formula & symmetry & system & method & remark & result \\
\hline
indium tin chromium fluoride InSnCrF6 & P3, no. 143 & - & DFT-HSE06 & - & electron effective mass 1.12 m₀ \\
intermetallic MnAg3 & P4/mmm, no. 123 & [110], [001] shear strain component = +1.2% & DFT-PBEsol & - & net magnetic moment μ 0.00 μB/atom \\
scandium indium nitride Sc4In3N7 & I4/mmm, no. 139 & I4/mmm site ordering, fraction of unlike pairs = 57% & PET-OMat-S+D3(BJ) (machine-learned potential) & - & average volume per atom 11.9 Å³/atom \\
intermetallic Sr4Cu6AlGa & Fmm2, no. 42 & - & PET-OMAD-S (machine-learned potential) & without LO-TO splitting & maximum zone-center phonon frequency (no LO-TO splitting) 280 1/cm \\
W2MoPt & R-3m & - & DFT-PBEsol & - & lowest optical-branch frequency at the BZ center (negative for an imaginary mode) -45.11 1/cm \\
intermetallic YCo3 & R-3m, no. 166 & - & WC & doubtful: it includes the strain energy of another functional's geometry & E_form -0.16 eV atom⁻¹ \\
Ti3Ru2In3 & P-62m & - & optPBE-vdW & - & density of electronic states g(E) within roughly 0.2 eV on either side of the Fermi level 0.812 states/eV per atom \\
BaSrAu3Al4As & Pmm2, no. 25 & - & DFT-r2SCAN & - & calculated energy band gap 0.00 eV \\
uranium nickel germanide UNi2Ge2 & I4/mmm, no. 139 & biaxial ε_∥ = +3%, (100) plane & DFT-HSE06 & - & density of electronic states g(E) within roughly 0.4 eV on either side of the Fermi level 0.443 states/eV per atom; maximum local spin moment 2.078 Bohr magnetons \\
scandium zirconium tin nitride ScZrSnN & P-6m2, no. 187 & - & MACE-MPA-0 (machine-learned potential) & - & G_VRH 74.20 GPa; E_Hill 187.4 GPa; elastic modulus C11 239.0 GPa; elastic modulus C12 93.13 GPa; elastic modulus C13 79.32 GPa; elastic modulus C33 208.5 GPa \\
tetragonal perovskite BaTiO3 & - & uniaxial ε_[110] = +2.4%, ε_⊥ = 0 & rigid-ion Morse (force field) & doubtful & total energy per atom referenced to zero strain 6.744 meV per atom; σ_uniaxial (tensile > 0) 6.833 GPa \\
NaAlSe2 & I-42d & +1.6% uniaxial strain along [110], other dimensions held & DFT-HSE06 & - & electron effective mass 0.23 m₀ \\